DFT results

PBEsol gives SbNO (space group No. 24) (-4.5% uniaxial strain along [001], other dimensions held) a conduction-band effective mass of 0.40 m₀.